First-principles data

GeSn2Zn3O6 in P4mm
functional: rev-vdW-DF2
calculated band gap Eg: 1.41 eV

Ni2PtWGe2 in P4mm
functional: DFT-r2SCAN
heat of formation: -0.08 eV per atom

Li2Ba2AsBi in P-6m2
functional: DFT-PBEsol
mh* (harmonic average over directions): 0.225 m0
G_Hill: 24.99 GPa
Hill-averaged Young's modulus: 60.19 GPa
elastic stiffness coefficient c11: 72.09 GPa
elastic stiffness coefficient c12: 16.36 GPa

HfTaCr2C4 in R-3m
functional: DFT-PBEsol
average DOS within approximately ±0.2 eV of the Fermi level: 0.686 states/eV per atom
spin polarisation in the vicinity of the Fermi level: 46.27 %
highest spin magnetic moment among all atomic sites: 1.557 μB

wurtzite magnesium monosulfide
functional: PET-OMat-S (machine-learned potential)
heat of formation: -1.43 eV per atom
lab value: MgS (Fm-3m): formation enthalpy -346 kJ/mol (298.15 K)

Cu2ScCaGe2 in P-3m1
functional: DFT-r2SCAN
average volume per atom: 18.2 A^3/atom

calcium metavanadate in C2/m
functional: DFT-PBEsol
⟨d⟩ from the Ca site to its 6 NNs: 2.324 Å

Be2Cd3SSe4 in R3m
functional: MACE-MPA-0 (machine-learned potential)
average volume per atom: 23.8 A^3/atom

Ag7Ge in Fm-3m
functional: DFT-r2SCAN
average volume per atom: 17.3 A^3/atom

Au3YbB2 in P6/mmm
functional: DFT-PBEsol
remark: doubtful: two programs disagree under PBEsol
average DOS within approximately ±0.2 eV of the Fermi level: 0.410 states/eV per atom

AuCs5O2Te in P4/mmm
functional: DFT-r2SCAN
photon energy at which the absorption coefficient reaches 10 μm⁻¹: 2.709 eV
reflectance R at λ = 589 nm: 12.81 %
refractive index at 589 nm: 2.115
imaginary part of the refractive index at 589 nm: 0.025
refractive index at 193 nm: 1.462
imaginary part of the refractive index at 193 nm: 0.923

PdTi5 in P4/mmm
functional: EAM (force field)
average volume per atom: 17.5 A^3/atom

GaZnNi2Y4 in R-3m
functional: r2SCAN+rVV10
average DOS within approximately ±0.2 eV of the Fermi level: 0.615 states/eV per atom

Al2PdPt3Y2 in P3m1
functional: MACE-MPA-0 (machine-learned potential)
lowest optical phonon frequency at Γ (imaginary shown as negative): 58.11 cm⁻¹

B19 TiPt in Pmma, +4.5% uniaxial strain along [010]
functional: SG4
reflectance R at λ = 589 nm: 49.92 %
refractive index at 589 nm: 3.380
imaginary part of the refractive index at 589 nm: 2.795
refractive index at 193 nm: 1.421
imaginary part of the refractive index at 193 nm: 2.500

IrCo5Al2 in Amm2
functional: DFT-PBEsol
heat of formation: -0.22 eV per atom